PBEsol run on ordered W₀.₅Mo₀.₅Ge₀.₅Si₁.₅ in P4mm finished: (ρλ)_c = 39.64 10⁻¹⁶ Ω m²
PBEsol run on Zr3CN in R3m finished: (ρλ)_c = 20.70 10⁻¹⁶ Ω m²